DFT results

HSE06 run on Rb3Sc(PO4)2 in P-3m1 finished: calculated band gap = 6.21 eV
r2SCAN run on indium aluminum fluoride (InAl2F7) in Pmc21 finished: calculated band gap = 1.57 eV
anisotropic Eliashberg theory in r2SCAN run on indium titanium nitride (InTi3N2) in P63/mmc finished: Tc (anisotropic Eliashberg, r2SCAN, any SOC correction included) = 8.2 K
r2SCAN run on MgSn(PO4)2 in C2/m finished: r2SCAN-BTE κl ∥ a at 300 K = 8.31 W/mK, lattice thermal conductivity along the b axis at 300 K (BTE, r2SCAN) = 10.58 W/mK, κph ∥ c (300 K, BTE, r2SCAN) = 5.32 W/mK, Λ at κ_cum/κL = 0.5 (r2SCAN phonon BTE, 300 K) = 28.7 nm, lattice contribution to the thermal conductivity at 300 K (directional average, single isotope per element, r2SCAN + BTE) = 8.21 W/mK, Γ_4ph/Γ_total of heat-carrying phonons at 300 K (r2SCAN, BTE) = 5.7 %